DFT results

MACE-MPA-0 (machine-learned potential) run on CaLa₂Ni₄Ga₂ in C2/m (remark: without LO-TO splitting) finished: highest zone-center phonon = 239 cm-1
SG4 run on RbVN₂ in Fd3̄m (remark: without LO-TO splitting) finished: highest zone-center phonon = 1067 cm-1
HSE06+D3 run on COTe in R3m, at 0.5 GPa (remark: without LO-TO splitting) finished: highest zone-center phonon = 2029 cm-1
SevenNet-0 (machine-learned potential) run on BaMgAsH in P4/nmm (remark: without LO-TO splitting) finished: highest zone-center phonon = 803 cm-1
MACE-MPA-0 (machine-learned potential) run on MgTiF₆ in Fm3̄m (remark: without LO-TO splitting) finished: highest zone-center phonon = 652 cm-1
SevenNet-0 (machine-learned potential) run on Fe₂Co₇Pd₃ in Cm (remark: doubtful: it relaxed to a cell whose proportions differ from the given one's by over 8%; without LO-TO splitting) finished: highest zone-center phonon = 284 cm-1
PET-OMat-S (machine-learned potential) run on V2Co3Pt in C2 (remark: without LO-TO splitting) finished: highest zone-center phonon = 300 cm-1
PET-OMat-S (machine-learned potential) run on Ni3Fe2Co2 in Imm2 (remark: without LO-TO splitting) finished: highest zone-center phonon = 272 cm-1
PET-OMat-S (machine-learned potential) run on Cs₃K₂AuBi₂ in R3̄m (remark: without LO-TO splitting) finished: highest zone-center phonon = 123 cm-1
PET-OMAD-S (machine-learned potential) run on Li3Y3Pd2PtSi3 in Imm2 (remark: without LO-TO splitting) finished: highest zone-center phonon = 374 cm-1
HSE06 hybrid DFT run on K2AgAuTe2 in P-6m2 (remark: without LO-TO splitting) finished: highest zone-center phonon = 146 cm-1
SevenNet-l3i5 (machine-learned potential) run on Ca₃Ta₂O₃Te₄ in P6₃ (remark: without LO-TO splitting) finished: highest zone-center phonon = 711 cm-1